Within r2SCAN+rVV10, Li2BC in P63/mmc is found to have a magnetization M of 0.0 μ_B/atom.
Within vdW-DF-cx, Pb2Ta3S6 in P-3m1 is found to have a magnetization M of 0.0 μ_B/atom.
B3Ba4LiN6 in No. 229 was studied in r²SCAN, where its magnetization M equals 0.0 μ_B/atom.
Within r²SCAN, LiPt in No. 187 is found to have a ρ(300 K) for 8 nm × 8 nm wire from r2SCAN of 7.7 μΩ cm.
H3TaTi in No. 160 was studied in r²SCAN, where its mass density equals 9.05 g/cm3, its cohesive energy (E_coh) equals 4.28 eV/atom and its DOS at the Fermi level equals 0.328 per eV per atom.
AlGeO3 in No. 162 was studied in r2SCAN+rVV10 with independent particles and G0W0's gap, where absorption reaches 1 per μm, where its optical absorption edge taken at α = 1 μm⁻¹ equals 6.36 eV.
B2Co3Lu in No. 191 was studied in r2SCAN+rVV10, where its mass density equals 9.98 g/cm3, its decomposition energy (negative if stable) equals 3 meV/atom, its cohesive energy (E_coh) equals 5.82 eV/atom and its DOS at the Fermi level equals 0.34 per eV per atom.
Be2Ge2Th in No. 164 was studied in r²SCAN, where its formation energy equals -0.3 eV/atom.
LuPdSr in No. 189 was studied in r2SCAN, for the best-conducting or the mean polarisation, where its lowest plasmon energy ħω_p (highest-conductivity or averaged polarization) equals 10.65 eV.
Within r²SCAN, Ag3CdLa3Mg2 in No. 38 is found to have a formation energy of -0.3 eV/atom.
MgY2Zn2 in No. 65 was studied in GGA-PBE, where its magnetization M equals 0.0 μ_B/atom.
Sb2TeSe2 in Cm was studied in rev-vdW-DF2, where its formation energy equals -0.1 eV/atom.
Ge4Hf2Ni3 in No. 64 was studied in r²SCAN, where its volume per atom equals 14 Å3/atom.
Within linear response in r2SCAN, GaInPdTe3 in No. 156 is found to have an electron-phonon coupling constant λ (r2SCAN) of 0.82.
Cl3CsHg in No. 139 was studied in r2SCAN+rVV10, where its formation energy equals -1.5 eV/atom.
Within r2SCAN+rVV10, Al2MgS4 in No. 166 is found to have a formation energy of -1.4 eV/atom.